crystal	symmetry	system	theory	remark	result
V$_2$WSi$_2$(100) surface	P4/mbm, no. 127	film thickness 16.1 Å	HSE06	-	electronic density of states near the Fermi level (within about 0.2 eV) 0.397 states/eV per atom
CrB-type SrGe	-	-	HSE06	-	electronic density of states near the Fermi level (within about 0.2 eV) 0.249 states/eV per atom; ⟨v$_F$⟩ 4.951 10⁵ m/s
PtGe2	-	(110) film, about 11 Å thick	HSE06	-	electronic density of states near the Fermi level (within about 0.2 eV) 0.277 states/eV per atom
Au3Cu	Pmmn	-	HSE12s	-	electronic density of states near the Fermi level (within about 0.2 eV) 0.232 states/eV per atom
Cr$_8$Rh(101) surface	I4/mmm, no. 139	film thickness 8.1 Å	OFR2	-	electronic density of states near the Fermi level (within about 0.2 eV) 1.108 states/eV per atom
hexagonal GdPdAl(10$\bar{1}$0) surface	-	film thickness 18.5 Å	PBEsol	-	electronic density of states near the Fermi level (within about 0.2 eV) 0.849 states/eV per atom; near-E$_F$ spin polarization -10.22 %; largest local spin magnetic moment μ$_{spin}$ 7.013 Bohr magnetons
V3Mo2Rh	P4/mmm	(101) surface, 5.7 Å film	HISS	-	electronic density of states near the Fermi level (within about 0.2 eV) 0.563 states/eV per atom
FeAl(001) surface	Imma, no. 74	film thickness 12.3 Å	r2SCAN	-	electronic density of states near the Fermi level (within about 0.2 eV) 0.511 states/eV per atom; near-E$_F$ spin polarization -32.93 %; largest local spin magnetic moment μ$_{spin}$ 2.765 Bohr magnetons
ScPt$_2$Zn	P6$_3$/mmc, no. 194	-	r2SCAN+SOC	-	electronic density of states near the Fermi level (within about 0.2 eV) 0.404 states/eV per atom
TaSn$_2$(0001) surface	P6$_4$22, no. 181	film thickness 7.4 Å	r2SCAN+SOC	-	electronic density of states near the Fermi level (within about 0.2 eV) 0.921 states/eV per atom
Mo$_2$Sb$_3$	C2/m, no. 12	-	HSE06	-	electronic density of states near the Fermi level (within about 0.2 eV) 0.258 states/eV per atom
Zr$_3$Ga$_3$Al	-	(100)-oriented film, thickness ≈ 10 Å, indices referred to the ordered cell, Ge substituted for the outermost Al	LDA	-	electronic density of states near the Fermi level (within about 0.2 eV) 0.436 states/eV per atom
NaCl-type PuSb(001) surface	-	film thickness 12.3 Å	PBEsol	-	electronic density of states near the Fermi level (within about 0.2 eV) 4.898 states/eV per atom; near-E$_F$ spin polarization 97.08 %; largest local spin magnetic moment μ$_{spin}$ 4.915 Bohr magnetons
Hf$_2$MoSi$_2$	P4/mbm, no. 127	-	TM	-	electronic density of states near the Fermi level (within about 0.2 eV) 0.308 states/eV per atom
BaCaFeN$_2$	C2/m, no. 12	-	r2SCAN	not the ground state	electronic density of states near the Fermi level (within about 0.2 eV) 0.143 states/eV per atom; near-E$_F$ spin polarization -29.22 %; largest local spin magnetic moment μ$_{spin}$ 2.320 Bohr magnetons
In2GaTe3	I4/mmm	-	PBEsol	-	electronic density of states near the Fermi level (within about 0.2 eV) 0.439 states/eV per atom
W5Mo	C2/m	(110) surface, 6.0 Å film	PBEsol	-	electronic density of states near the Fermi level (within about 0.2 eV) 1.100 states/eV per atom
V$_5$Al(100) surface	Cmmm, no. 65	film thickness 6.4 Å	LDA	-	electronic density of states near the Fermi level (within about 0.2 eV) 1.284 states/eV per atom
Ti$_3$Rh(001) surface	Cmcm, no. 63	film thickness 4.4 Å	vdW-DF3-opt1	-	electronic density of states near the Fermi level (within about 0.2 eV) 1.569 states/eV per atom
YPt$_3$As(100) surface	I4mm, no. 107	film thickness 10.0 Å	MS-B86bl	-	electronic density of states near the Fermi level (within about 0.2 eV) 0.589 states/eV per atom
Pd$_7$InSb$_2$(100) surface	I4/mmm, no. 139	film thickness 4.0 Å	optB88-vdW	-	electronic density of states near the Fermi level (within about 0.2 eV) 0.618 states/eV per atom
NiSnSb(0001) surface	R$\bar{3}$m, no. 166	film thickness 21.1 Å	HSE06	-	electronic density of states near the Fermi level (within about 0.2 eV) 0.403 states/eV per atom
LaYAgAl	F$\bar{4}$3m, no. 216	-	PBEsol	-	electronic density of states near the Fermi level (within about 0.2 eV) 1.090 states/eV per atom; ⟨v$_F$⟩ 2.001 10⁵ m/s; G$_{Hill}$ 20.98 GPa; polycrystalline Young's modulus (Hill) 56.52 GPa; stiffness matrix element C11 76.42 GPa; stiffness matrix element C12 53.98 GPa
MgScAu$_2$Si$_2$(11$\bar{2}$0) surface	P$\bar{6}$m2, no. 187	film thickness 4.2 Å	r2SCAN+SOC	-	electronic density of states near the Fermi level (within about 0.2 eV) 0.611 states/eV per atom